Computed values

GaN(101̄0) with one NH₂ on each top Ga and one H on each top N, with adsorbed OH, coverage 1.01 per nm², reacted: its O on 1 Ga, H2N came loose from the slab, and in the surface 1 Ga-N bond opened by HSE06-D3//r2SCAN+rVV10 (remark: not checked against measurements; other products may be lower) -> adsorption energy with surface reaction, referenced to the gas-phase molecule (exothermic negative) -1.21 eV
(101) face of alpha-cristobalite SiO₂ carrying 4.9 hydroxyls per square nanometre as single silanols, surface O atom (bonded to Si, and to V of the adsorbate; 0.3 Å below the adsorbate-free surface's top heavy atom) beside the adsorbed product of the step O-H* + VO(OiPr)3 → O-V(OH)(OiPr)3*, at a coverage of 0.61/nm² by r2SCAN ΔSCF on r2SCAN+rVV10 geometries (remark: its lab check passed, but had no case like this; the product may have lower forms) -> O 1s BE (vs. E_vac of the adsorbate-free surface, one-point calibration to experiment) 536.63 eV, XPS chemical shift of O 1s from the substrate component -1.35 eV, initial-state contribution to the O 1s core-level shift relative to the substrate peak -0.19 eV, final-state (screening) contribution to the O 1s binding energy shift from the substrate line -1.16 eV